Calculated properties

[ωB97M-V/SMD//B3LYP-D4] oxidation by aqueous H2O2 of the Si-Si bond at a (100)-like SiF2-Si edge site of the H-terminated Si10 cage model of silicon, microsolvated by 3 additional H2O, c(etchant) = 1 mol/L, oxidation in multiple steps (remark: this method missed its lab check): Gibbs free energy of association of the separated reactants into the reactant complex at 25 °C = 28.5 kJ/mol, G(adduct intermediate) − G(separated reactants) at 25 °C = 36.1 kJ/mol, G(TS2) − G(separated reactants) for Si–O bond making, Si–Si and O–O bond breaking and H transfer at 25 °C = 57.7 kJ/mol, relative free energy of the product complex (PC) at 25 °C, with the sum of the isolated reactants set to zero = -494.6 kJ/mol
[rev-vdW-DF2] cyclo[CH(SiH3)CHCHCHCH] adsorbed on Si-terminated C49-TiSi2(021) (axes a < c < b): shortest Si(adsorbate)–Si(surface) bond length = 2.62 angstrom, shortest Si–Ti bond length between adsorbate and surface = 2.77 angstrom, shortest H–Ti bond length between adsorbate and surface = 1.87 angstrom, shortest C–Si bond length between adsorbate and surface = 1.94 angstrom, r_max(Si–H), adsorbate-internal bonds = 1.67 angstrom, intra-adsorbate Si–C bond length = 1.95 angstrom
[HSE06 hybrid DFT] 1T-hafnium disulfide in P-3m1, phosphorus incorporated on the sulfur sublattice (remark: this charge state isn't settled): distance between P and its nearest neighbor S in the +3 charge state = 2.13 angstrom, magnitude of the P displacement from its lattice site for defect charge +3 = 1.69 angstrom, distance between P and its nearest neighbor Hf in the 0 charge state = 2.58 angstrom, magnitude of the P displacement from its lattice site for defect charge 0 = 0.05 angstrom, distance between P and its nearest neighbor Hf in the -1 charge state = 2.50 angstrom, magnitude of the P displacement from its lattice site for defect charge -1 = 0.11 angstrom
[r2SCAN+rVV10] α-cristobalite SiO2(101) with 4.9 single silanols per nm², band of the bend of OH bonded to Hf and Si (the lower in wavenumber of 2 such; one mode per cell) at the reacting site before the step Hf-O-H* + SiCl4 → Hf-O-SiCl3* + HCl (earlier: HfCl4 binds at O-H and loses Cl as HCl, then H2O replaces the grafted group's Cl with OH, releasing HCl (three times)), 1.6 nm² cell (remark: less sure, as it couples to atoms that were held): contrib. of named motion to band = 61 %